1. cubic Zr₂Pt₆B [#225]: WC density of states within about 0.2 eV of the Fermi level 1.113 states/eV per atom
2. rhombohedral Ti₂Al₃Co₃ [#166]: PBEsol bulk modulus 156 GPa
3. Co7Au2 [P-31m], on the lattice of Pd7Au2: HSE12s calculated band gap 0.0 eV
4. hexagonal SrLiBi [#187]: HSE06 calculated smallest direct gap 0.935 eV, hole mass (harmonic mean over directions) 0.339 m_e, shear modulus (Hill average) 21.53 GPa, Young's modulus (Hill average) 52.21 GPa, elastic constant C11 72.29 GPa, elastic constant C12 16.80 GPa
5. tetragonal FePt₉Cu₂ [#123]: EAM (force field) bulk modulus 267 GPa
6. monoclinic AlCl₃ (aluminum trichloride) [#14], at p = 8 GPa: DD-r2SCANH calculated band gap 6.6 eV
7. tetragonal Zr₃Fe₂Au [#123]: r2SCAN (remark: doubtful: it includes the strain energy of another functional's geometry) formation energy -0.2 eV/atom
8. Ti2WS2Se4 [P3m1]: GFN1-xTB (tight binding) (remark: doubtful: it relaxed to a cell whose proportions differ from the given one's by over 8%; without LO-TO splitting) highest zone-center phonon 422 cm-1
9. rhombohedral SbBSe [#166]: r2SCAN+rVV10 volume 19 Å³/atom
10. Rb2TiWN4 [I-4]: WC electron effective mass 0.58 m_e
11. orthorhombic Pd₆AlSb [#38]: PBEsol density of states within about 0.4 eV of the Fermi level 0.451 states/eV per atom
12. rhombohedral In₃Al₂P₅ [#160]: r2SCAN volume 24 Å³/atom